Computed values

compound	space group	case	method	remark	result
(0001) face of beta-Si3N4 carrying 6.0 NH2 sites and 6.0 NH sites per nm²	-	band of the rock of CH3 bonded to N (mixed with the antisymmetric deformation of CH3 bonded to N; the highest in wavenumber of 3 such; 2 modes per cell) at the reacting site after the step N-H* + SiMe2(NMe2)2 → N-SiMe(NMe2)2* + CH4, 1.5 nm² surface cell	rev-vdW-DF2	such values missed their lab check in r2SCAN+rVV10; the product may have lower forms	ω_harm (intensity-weighted mean) 1263 cm^-1
amorphous indium zinc oxide with an atomic In:Zn ratio of 2:1	-	O atom (bonded to 1 In and 2 Zn at 1.88 to 2.07 Å), defect-free quenched configuration #2	r2SCAN meta-GGA	such values missed their lab check; a learned potential made the glass; the sign means little, as η is near 1	¹⁷O quadrupolar coupling constant C_Q 2.39 MHz; η_Q 0.93
(100) surface of β-ZrF4	-	ligand transfer F* + BCl3 → Cl* + BFCl2, which hands Cl to a top Zr atom (originally bonded to 6 F; already with 2 Cl in place of as many F), 1.54 nm² supercell	transition-state theory on r²SCAN+rVV10	this method missed its lab check on barriers	log10 of the gas-surface reaction rate per open site in s⁻¹ at 1 Torr and 150 °C, gas phase as the initial state -4.1; log10 of the gas-surface reaction rate per open site in s⁻¹ at 1 Torr and 250 °C, gas phase as the initial state -3.1; log10 of the gas-surface reaction rate per open site in s⁻¹ at 1 Torr and 350 °C, gas phase as the initial state -2.4; log10 of the unimolecular rate constant in s⁻¹ at 150 °C, adsorbed state to transition state 1.1; log10 of the unimolecular rate constant in s⁻¹ at 250 °C, adsorbed state to transition state 3.2; log10 of the unimolecular rate constant in s⁻¹ at 350 °C, adsorbed state to transition state 4.6
an O vacancy near the interface of amorphous SiO2 on amorphous InGaZnO4	-	1.6 Å into the amorphous SiO2 from interface 1, at a site bonded to 2 Si + 1 Zn	TASK	one site in one model; the same calculation in HSE06 missed its lab check	thermodynamic transition level ε(+2/0) relative to the valence band maximum of amorphous InGaZnO4 2.11 eV
a-In–Ga–Zn–O with cation ratio In:Ga:Zn = 1:2:1	-	In atom (neighbours O at 2.18, 2.19, 2.19, 2.22, 2.23 and 2.23 Å; nearest metal Ga at 3.12 Å; 3.92 Å from the defect) at an O vacancy holding one H (charge 0; as H on metal; the missing O was bonded to 1 In and 2 Ga; nearest metals In at 1.5 Å, Ga at 1.8 Å, Zn at 2.3 Å, Ga at 2.8 Å and Zn at 3.7 Å)	HSE06 on r²SCAN geometries	a learned potential made the glass; this form is never the stable one in HSE06	s-orbital spin population in the atom's PAW sphere -0.001 electrons; p component of the local spin magnetization in the PAW sphere -0.001 electrons; atomic d spin population ρ_d within the PAW radius 0.000 electrons
LaF3(0001)	-	ligand transfer F* + TiCl4 → Cl* + TiFCl3, which hands Cl to a top La atom (originally bonded to 9 F), 1.33 nm² supercell	transition-state theory on RPBE//r²SCAN+rVV10	r2SCAN+rVV10 missed its lab check on barriers; a higher saddle may lie on the way; other bonds change too; the products lie above the transition state; the saddle may be that of another motion	log10 of the gas-surface reaction rate per open site in s⁻¹ at 1 Torr and 350 °C, gas phase as the initial state -4.7
gaseous BiBr2	-	name: bismuth dibromide	B2GP-PLYP-D3(BJ)//ωB97X-D3(BJ)	not checked against measurements	vertical IP 8.05 eV; adiabatic ionization energy (AIE) 8.04 eV; vertical first electron affinity 2.01 eV; adiabatic electron affinity (AEA) 2.46 eV; vertical detachment energy of the anion 3.41 eV
gas-phase reaction Ga(NMe2) → GaH + MeN=CH2	-	-	ωB97M(2)//PBE0-D3(BJ)	not checked against measurements; the saddle lies below the separated products	one-step enthalpy of the transition state relative to the reactants at 298 K 155.0 kJ/mol
B in place of one Si atom in the top plane of the Ru/Si-terminated CsCl-type RuSi(110) surface	-	-	rev-vdW-DF2	this method missed its lab check on pure metals	substitution energy E_sub with BH3 gas minus 3/2 H2 as the B reservoir and solid Si as the Si reservoir 1.09 eV; energy of segregation from the corresponding site 4.2 Å deep to this site (negative if favorable) 0.50 eV
otherwise clean Si(001)-2×1 with one Sn atom in the nearest like top site not bonded to the site	-	reaction H* + H* → H2(g) (recombinative desorption) at neighbouring atoms of two dimers in one row (Si-H and Si-H), 2.36 nm² supercell	HSE06-D3(BJ)//r²SCAN+rVV10	r2SCAN+rVV10 missed its lab check on barriers; a bare dimer is flat rather than buckled in some state	barrier height 2.22 eV; reverse barrier height with respect to the products in their adsorbed state 0.12 eV
wurtzite CdS	P63mc	point defect Cu_i	DD-RSH-CAM + a hydrogenic model with r²SCAN's band mass	a lower state may be missing; less sure for a partly filled d or f shell; this method missed its lab check	ε(+/0) − E_v 2.78 eV; donor ionization energy (+/0) 0.03 eV
*CH3CHOH → *CH2CHOH + *H over Ir(111)	-	-	r²SCAN+rVV10//rev-vdW-DF2	not checked against measurements	reaction energy with each species adsorbed separately -0.28 eV